Computed values

| formula | symmetry | system | theory | result |
|---|---|---|---|---|
| As3Sb | Pm | +1.6% uniaxial strain along [001], other dimensions held | PBEsol | mean distance to the nearest neighbour 2.586 Å; shortest distance from Sb to its first shell of neighbours 2.721 Å; longest distance from Sb to its first shell of neighbours 3.097 Å |
| Sn₃Ge₃N₈ | #174 | under biaxial strain of -3% in the (0001) plane, other dimensions fixed | PBEsol | mean distance to the nearest neighbour 1.879 Å; shortest distance from N to its first shell of neighbours 1.815 Å; longest distance from N to its first shell of neighbours 2.118 Å |
| α-quartz BeF₂ | #152 | applied [11-20]–[0001] shear of +1.5% | PBE | mean distance to the nearest neighbour 1.563 Å; shortest distance from F to its first shell of neighbours 1.561 Å; longest distance from F to its first shell of neighbours 1.568 Å |
| Si₂N₂O | #36 | under biaxial strain of +2.4% in the (010) plane, other dimensions fixed | PBEsol | mean distance to the nearest neighbour 1.688 Å; shortest distance from Si to its first shell of neighbours 1.649 Å; longest distance from Si to its first shell of neighbours 1.752 Å |
| CdIn₂SiO₆ | #187 | lattice parameters set to CdIn₂GeO₆ values | r2SCAN | mean distance to the nearest neighbour 1.942 Å; mean distance from the Si site to its 5 nearest neighbours 1.860 Å |
| InAl₃ | #187 | lattice parameters set to CdAl₃ values | PBEsol | mean distance to the nearest neighbour 2.813 Å; mean distance from the In site to its 12 nearest neighbours 2.994 Å |
| Nb₂C | #62 | under biaxial strain of +2.25% in the (001) plane, other dimensions fixed | PBEsol | mean distance to the nearest neighbour 2.188 Å; shortest distance from C to its first shell of neighbours 2.188 Å; longest distance from C to its first shell of neighbours 2.257 Å |
| CdSiTe₂ | #187 | lattice parameters set to CdSiSe₂ values | rev-vdW-DF2 | mean distance to the nearest neighbour 2.544 Å; mean distance from the Te site to its first shell of neighbours 2.655 Å |
| NiAs-type TiS | - | under biaxial strain of +2.25% in the (0001) plane, other dimensions fixed | LDA | mean distance to the nearest neighbour 2.460 Å; shortest distance from Ti to its first shell of neighbours 2.460 Å; longest distance from Ti to its first shell of neighbours 2.460 Å |
| Pd₂NiSi₆ | #71 | lattice parameters set to Co₂NiSi₆ values | LDA | mean distance to the nearest neighbour 2.232 Å; mean distance from the Pd site to its 8 nearest neighbours 2.337 Å |
| LaScTa2O8 | C2 | on the lattice of LaYTa2O8 | PBE | mean distance to the nearest neighbour 1.995 Å; mean distance from the Sc site to its 8 nearest neighbours 2.407 Å |
| SnSi₂Ge₃ | #156 | under uniaxial strain of -1.5% in the [1-100] direction, other dimensions fixed | PBEsol | mean distance to the nearest neighbour 2.424 Å; shortest distance from Ge to its first shell of neighbours 2.392 Å; longest distance from Ge to its first shell of neighbours 2.628 Å |
| luzonite-type InGa₃As₄ | - | under biaxial strain of +2.4% in the (001) plane, other dimensions fixed | PBEsol | mean distance to the nearest neighbour 2.522 Å; shortest distance from As to its first shell of neighbours 2.506 Å; longest distance from As to its first shell of neighbours 2.630 Å |
| Ba₂AlNbO₆ | #123 | lattice parameters set to Ba₂FeNbO₆ values | PBEsol | mean distance to the nearest neighbour 2.137 Å; mean distance from the Al site to its 6 nearest neighbours 2.032 Å |
| Sn3Si5 | C2/c | on the lattice of Ge3Si5 | PBE | mean distance to the nearest neighbour 2.329 Å; mean distance from the Sn site to its 4 nearest neighbours 2.508 Å |
| SbSBr | #62 | under biaxial strain of +2.25% in the (001) plane, other dimensions fixed | PBE+D3(BJ) | mean distance to the nearest neighbour 2.650 Å; shortest distance from Sb to its first shell of neighbours 2.504 Å; longest distance from Sb to its first shell of neighbours 2.942 Å |
| NbPt₂Se₆ | #164 | applied [1-100]–[0001] shear of +1.8% | rev-vdW-DF2 | mean distance to the nearest neighbour 2.559 Å; shortest distance from Pt to its first shell of neighbours 2.512 Å; longest distance from Pt to its first shell of neighbours 2.521 Å |
| ZrWC₂ | #187 | under uniaxial strain of +2.4% in the [1-100] direction, other dimensions fixed | PBEsol | mean distance to the nearest neighbour 2.243 Å; shortest distance from Zr to its first shell of neighbours 2.378 Å; longest distance from Zr to its first shell of neighbours 2.380 Å |
| Sc5In2N7 | C2/m | +1.6% biaxial strain in the (010) plane, other dimensions held | PBEsol | mean distance to the nearest neighbour 2.252 Å; shortest distance from Sc to its first shell of neighbours 2.221 Å; longest distance from Sc to its first shell of neighbours 2.307 Å |
| As₄S₃Te₃ | #12 | lattice parameters set to Sb₄S₃Te₃ values | PBE+D3(BJ) | mean distance to the nearest neighbour 2.652 Å; mean distance from the As site to its 6 nearest neighbours 2.819 Å |
| Pb₂HfTiO₆ | #87 | under biaxial strain of +1.6% in the (001) plane, other dimensions fixed | PBEsol | mean distance to the nearest neighbour 2.130 Å; shortest distance from Hf to its first shell of neighbours 2.072 Å; longest distance from Hf to its first shell of neighbours 2.091 Å |
| Sc₃AlN₄ | #65 | under biaxial strain of +1.6% in the (001) plane, other dimensions fixed | PBEsol | mean distance to the nearest neighbour 2.187 Å; shortest distance from Sc to its first shell of neighbours 2.205 Å; longest distance from Sc to its first shell of neighbours 2.269 Å |
| Ti₂Al₃C₄ | #194 | lattice parameters set to Hf₂Al₃C₄ values | r2SCAN | mean distance to the nearest neighbour 2.091 Å; mean distance from the Ti site to its 6 nearest neighbours 2.340 Å |
| TiSeTe | - | two-dimensional (2D) nanosheet, lattice parameters set to HfSeTe values | PBE | mean distance to the nearest neighbour 2.672 Å; height between the outermost atoms 3.066 Å; mean distance from the Ti site to its 6 nearest neighbours 2.718 Å |
| Al₃PAs₂ | #186 | lattice parameters set to Ga₃PAs₂ values | PBEsol | mean distance to the nearest neighbour 2.403 Å; mean distance from the Al site to its 4 nearest neighbours 2.419 Å |
| InSe | - | sheet, +2% biaxial strain in its plane | PBE | mean distance to the nearest neighbour 2.702 Å; height between the outermost atoms 5.295 Å; shortest distance from In to its first shell of neighbours 2.702 Å; longest distance from In to its first shell of neighbours 2.831 Å |
| Sn₂GeSi | #25 | under biaxial strain of +1% in the (001) plane, other dimensions fixed | LDA | mean distance to the nearest neighbour 2.546 Å; shortest distance from Sn to its first shell of neighbours 2.592 Å; longest distance from Sn to its first shell of neighbours 2.751 Å |
| Ga₂TeSe | #160 | under uniaxial strain of +2.25% in the [1-100] direction, other dimensions fixed | PBE+D3(BJ) | mean distance to the nearest neighbour 2.519 Å; shortest distance from Te to its first shell of neighbours 2.645 Å; longest distance from Te to its first shell of neighbours 2.655 Å |
| PdSeS | #14 | applied [010]–[100] shear of +0.75% | PBEsol | mean distance to the nearest neighbour 2.277 Å; shortest distance from S to its first shell of neighbours 2.114 Å; longest distance from S to its first shell of neighbours 2.340 Å |
| Na₂LiClBr₂ | #156 | under biaxial strain of -3% in the (0001) plane, other dimensions fixed | PBE | mean distance to the nearest neighbour 2.780 Å; shortest distance from Cl to its first shell of neighbours 2.673 Å; longest distance from Cl to its first shell of neighbours 2.799 Å |
| Hf5Pt3Si8 | Pm | on the lattice of Ti5Pt3Si8 | r2SCAN | mean distance to the nearest neighbour 2.470 Å; mean distance from the Hf site to its first shell of neighbours 2.864 Å |
| Bi₃Se₄Br | #12 | under uniaxial strain of +1.6% in the [010] direction, other dimensions fixed | PBEsol | mean distance to the nearest neighbour 2.813 Å; shortest distance from Se to its first shell of neighbours 2.721 Å; longest distance from Se to its first shell of neighbours 2.847 Å |